Calculated properties

La2RhPdB2N2 (C2, monoclinic) | BEEF-vdW (remark: doubtful: it includes the strain energy of another functional's geometry) | energy per atom referenced to the P-4m2 atomic arrangement: -7.060 meV/atom
MnFe5Pt2 (I4/mmm, tetragonal) | LAK | density of states within about 0.2 eV of the Fermi energy: 0.678 states/eV per atom | spin polarization near the Fermi level: -59.29 % | largest local spin magnetic moment μ_spin: 3.690 Bohr magnetons